First-principles data

Within WC, orthorhombic LuAlTa2O8 (space group Cmmm, orthorhombic) is found to have a hole mass (harmonic mean over directions) of 2.585 m_e. FeAsF6 (space group R-3) was studied in r²SCAN (remark: not the ground state), where its hole mass (harmonic mean over directions) equals 1.000 m_e and its largest spin moment on one atom equals 4.155 μB. Ag2ZnSiSe4 (space group I-4) was studied in HSE (remark: doubtful), where its hole mass (harmonic mean over directions) equals 0.831 m_e. Within r²SCAN, tetragonal RbLiHgSe2 (space group I-4m2, tetragonal) is found to have a hole mass (harmonic mean over directions) of 0.380 m_e. Within HSE, monoclinic InAl3AsSb3 (space group Pm, monoclinic) is found to have a hole mass (harmonic mean over directions) of 0.170 m_e. monoclinic Cu2Ga2Te3S (space group C2, monoclinic) was studied in HSE12s, where its hole mass (harmonic mean over directions) equals 0.297 m_e, its shear modulus (Hill average) equals 28.64 GPa, its Young's modulus (Hill average) equals 73.32 GPa, its highest zone-centre vibration of the computed cell equals 317.9 cm⁻¹, its energy of mixing from CuGaS2 and CuGaTe2 in the I-42d structure equals 30.29 meV/atom and its Poisson's ratio (Hill average) equals 0.280. Within r²SCAN, orthorhombic Zn4SeTe3 (space group Pmm2, orthorhombic) (remark: doubtful) is found to have a hole mass (harmonic mean over directions) of 0.251 m_e. InGa5AlSb7 (space group R3m) was studied in r²SCAN (remark: doubtful: the gap is so narrow that the bands may be inverted), where its hole mass (harmonic mean over directions) equals 0.076 m_e. monoclinic LuNbS4 (space group P2/c, monoclinic) was studied in OFR2, where its hole mass (harmonic mean over directions) equals 0.432 m_e. orthorhombic BaPb2SrO4 (space group Cmmm, orthorhombic) was studied in r²SCAN (remark: doubtful), where its hole mass (harmonic mean over directions) equals 0.180 m_e. monoclinic TlPF4 (space group C2, monoclinic) was studied in WC (remark: doubtful), where its hole mass (harmonic mean over directions) equals 2.901 m_e. rhombohedral NaBi2TaO6 (space group R3, rhombohedral) was studied in AM05 (remark: doubtful), where its hole mass (harmonic mean over directions) equals 2.628 m_e. Within LDA, monoclinic Ba2Mg2TeSe3 (space group Pm, monoclinic) is found to have a hole mass (harmonic mean over directions) of 0.290 m_e and an energy of mixing from BaMgTe2 and BaMgSe2 in the R3m structure of 8.060 meV/atom. rhombohedral MgAl2SnO6 (space group R3, rhombohedral) was studied in r²SCAN, where its hole mass (harmonic mean over directions) equals 1.808 m_e. rhombohedral RaBaSe2 (space group R-3m, rhombohedral) was studied in r²SCAN (remark: doubtful: two programs disagree under PBEsol), where its hole mass (harmonic mean over directions) equals 0.533 m_e. Within TASK, tetragonal ZrSi3C4 (space group P-4m2, tetragonal) (remark: doubtful) is found to have a hole mass (harmonic mean over directions) of 0.689 m_e. Within r²SCAN+D4+SOC, Zn3BiClI2 (space group Pm) is found to have a hole mass (harmonic mean over directions) of 0.160 m_e. monoclinic KNa2TlBr2Cl2 (space group P2/m, monoclinic) was studied in GGA-PBEsol (remark: doubtful), where its hole mass (harmonic mean over directions) equals 1.169 m_e. Within SG4, hexagonal CaCdOTe (space group P6_3mc, hexagonal) is found to have a hole mass (harmonic mean over directions) of 0.238 m_e, a shear modulus (Hill average) of 22.72 GPa, a Young's modulus (Hill average) of 59.52 GPa, an elastic constant C11 of 84.93 GPa and an elastic constant C12 of 40.63 GPa. Within r²SCAN+rVV10, tetragonal Mg4SSe2Te (space group P-4m2, tetragonal) is found to have a hole mass (harmonic mean over directions) of 0.692 m_e. HgSbOSe (space group C2) was studied in TM, where its hole mass (harmonic mean over directions) equals 0.589 m_e. rhombohedral RbLi2BiBr6 (space group R-3, rhombohedral) was studied in AM05, where its hole mass (harmonic mean over directions) equals 1.874 m_e. rhombohedral LaBN2 (space group R-3m, rhombohedral) was studied in LDA (remark: doubtful), where its hole mass (harmonic mean over directions) equals 0.817 m_e. rhombohedral Na3CrH6 (space group R-3, rhombohedral) was studied in HSE (remark: doubtful), where its hole mass (harmonic mean over directions) equals 1.511 m_e.